Calculated properties

Compound	Symmetry	System	experiment	Functional	Remark	Result
hcp Co	P6₃/mmc	Au(Co) defect, 1 out of 36	-	DFT-PBEsol	-	a-axis length 2.474 angstrom; c 3.993 angstrom; ⟨d⟩ from the doped site to its 12 NNs 2.528 angstrom; relative change in volume per atom 1.958 %
TiPdSi₂ (0 1 0) surface	P2₁/m	thickness t = 7.0 Å	-	DFT (LDA)	doubtful: it includes the strain energy of another functional's geometry	surface energy per unit area 1.78 J/m²
Sc₂FeO₃S	P-6m2	-	-	DFT-PBEsol	-	a-axis length 3.319 angstrom; c 10.48 angstrom
Ta₂O₅ (0 1 0) surface	Pmmn	thickness t = 6.6 Å	Ta2O5 (phase not stated): electron affinity = 3.3 eV	DFT-PBE	-	electron affinity 3.69 eV
tistarite (Ti₂O₃)	-	(0001) face, thickness t = 4.6 Å	-	DFT-PBEsol	-	average nearest-neighbor distance ⟨dNN⟩ 1.870 angstrom; vertical distance between the film's topmost and bottommost nuclei 2.743 angstrom; shortest interatomic distance d_min 1.835 angstrom
MgZn₃S₂Se₂ (11-20) surface	P3m1	thickness t = 4.0 Å	-	DFT-r2SCAN	doubtful: it includes the strain energy of another functional's geometry	surface energy per unit area 0.36 J/m²
RuCoSi2	-	(001) film, about 9 Å thick, with Ir for the outermost Ru	-	DFT-PBE	-	work function 4.67 eV
bcc Fe (1 1 1) surface	-	thickness t = 5.6 Å	Fe (δ, Im-3m): mean surface energy = 2.08 J/m² (solid at melting point)	DFT-PBEsol	-	surface energy per unit area 3.27 J/m²